Calculated properties

[WC] IrPtSi2(100) surface in Pmn2_1, 5.3 Å thick film (remark: doubtful: it includes the strain energy of another functional's geometry): γ_surf = 2.09 J m-2
[DFT-PBE] ilmenite NiO3Ti(0001) surface, 18.4 Å thick film: γ_surf = 1.39 J m-2
[DFT-PBE] ordered InP0.6As0.4(100) surface in I-4m2, 8.6 Å thick film: γ_surf = 0.51 J m-2
[DFT-PBEsol] CoNiSi2(001) surface in P2_1, 8.8 Å thick film: γ_surf = 1.52 J m-2
[DFT (LDA)] CuNiTi(110) surface in I4mm, 6.5 Å thick film: γ_surf = 2.12 J m-2
[DFT-r2SCAN] isoferroplatinum (FePt3), (111) surface plane, 4.5 Å thick film (remark: not the ground state; doubtful: it includes the strain energy of another functional's geometry): γ_surf = 1.75 J m-2
[PBE+D3] B1 InN(001) surface, 4.7 Å thick film (remark: doubtful: it includes the strain energy of another functional's geometry): γ_surf = 1.13 J m-2
[DFT-r2SCAN] rutile GeO2(001) surface, 5.8 Å thick film: γ_surf = 1.31 J m-2
[DFT-PBE] t-O2Zr(100) surface, 7.2 Å thick film (remark: doubtful: it includes the strain energy of another functional's geometry): γ_surf = 0.89 J m-2 [experiment: O2Zr (tetragonal, P42/nmc): mean surface energy = 0.9 J/m² (powder, nanostructure, surface enthalpy, nanocrystalline, area from XRD crystallite size, oxide melt solution calorimetry)]
[MACE-MPA-0 (machine-learned potential)] L12 MnPt3 in Pm-3m, (111) surface, 8.9 Å film: γ_surf = 1.67 J m-2
[DFT-PBEsol] merenskyite (PdTe2), (11-20) surface plane, 4.0 Å thick film: γ_surf = 0.61 J m-2
[PET-OMAD-S (machine-learned potential)] CuO(101) surface in P4_2/mmc, 5.1 Å thick film: γ_surf = 0.59 J m-2
[PET-OMAD-S (machine-learned potential)] ordered BaSi1.5Ge0.5(010) surface in Imm2, 7.1 Å thick film: γ_surf = 0.73 J m-2
[DFT-r2SCAN] AlAsIn2P2(010) surface in Cm, 10.3 Å thick film: γ_surf = 0.74 J m-2
[DFT-PBEsol] HfZrO4 in Pmmn, (100) surface, 3.6 Å film (remark: doubtful: it includes the strain energy of another functional's geometry): γ_surf = 1.08 J m-2
[DFT-PBEsol] Fe(001) surface in Fm-3m, 3.4 Å thick film (remark: doubtful): γ_surf = 3.68 J m-2 [experiment: Fe (δ, Im-3m): mean surface energy = 1.91 J/m² (at melting point, in argon, zero creep)]
[MACE-MPA-0 (machine-learned potential)] GaAl2As3 in Imm2, (100) surface, 8.0 Å film: γ_surf = 0.62 J m-2
[SevenNet-0 (machine-learned potential)] Li4Mg(100) surface in C2/m, 20.5 Å thick film: γ_surf = 0.36 J m-2
[EAM (force field)] MoW2(100) surface in Cmmm, 9.0 Å thick film: γ_surf = 2.43 J m-2
[rSCAN] ordered AlP0.5Sb0.5(11-20) surface in R3m, 4.1 Å thick film (remark: doubtful: it includes the strain energy of another functional's geometry): γ_surf = 0.54 J m-2
[DFT-PBE] In3Pd2(10-10) surface in P-3m1, 4.0 Å thick film: γ_surf = 1.00 J m-2
[DFT-PBEsol] CoTi(110) surface in Pm-3m, 12.5 Å thick film (remark: doubtful): γ_surf = 1.98 J m-2
[PET-OMAD-S (machine-learned potential)] NiAs-type CuSn(10-10) surface, 14.3 Å thick film: γ_surf = 0.88 J m-2
[DFT-PBEsol] Ag in R-3m, (11-20) surface, 5.7 Å film: γ_surf = 1.19 J m-2 [experiment: Ag (Fm-3m): mean surface energy = 1.14 J/m²]